Calculated properties

tetragonal Ru4VSi3 (P4/mmm) by optB88-vdW -> density of states N(E) averaged over approximately EF ± 0.4 eV 0.525 states/eV per atom, spin polarisation near the Fermi level 56.96 %, maximum site-projected spin moment 1.021 μB
tetragonal Mo4Ta (I4/mmm), Nb-on-Mo substitution (Nb_Mo) (8-fold site), 1 out of 20 by r2SCAN+rVV10 (remark: doubtful: the average over energy may be far from the value at the Fermi level itself, and can even change the other way) -> density of states N(E) averaged over approximately EF ± 0.4 eV 0.432 states/eV per atom
monoclinic Co2MoTi3Si2Ge (Pm) by r2SCAN+rVV10 -> density of states N(E) averaged over approximately EF ± 0.4 eV 0.529 states/eV per atom
tetragonal NiSc2Mg (P4/mmm) by AM05 -> density of states N(E) averaged over approximately EF ± 0.4 eV 0.857 states/eV per atom
tetragonal Fe3V2Ta (P4/mmm), neutral Ta vacancy (Vac_Ta), 24 atoms per supercell by r²SCAN (remark: doubtful) -> density of states N(E) averaged over approximately EF ± 0.4 eV 0.881 states/eV per atom, spin polarisation near the Fermi level 12.82 %, total spin magnetic moment of the cell 10.77 μB, maximum site-projected spin moment 2.092 μB
monoclinic Al5Ru6Nb (C2/m), Sn-on-Al substitution (Sn_Al) (site 3 of 3), 1 out of 10 by HSE -> density of states N(E) averaged over approximately EF ± 0.4 eV 0.379 states/eV per atom
Si3C2Sn (P3m1) by r²SCAN -> density of states N(E) averaged over approximately EF ± 0.4 eV 0.111 states/eV per atom
monoclinic HfSe3 (P21/m), Au-on-Hf substitution (Au_Hf), 1 out of 8 by optB88-vdW -> density of states N(E) averaged over approximately EF ± 0.4 eV 0.251 states/eV per atom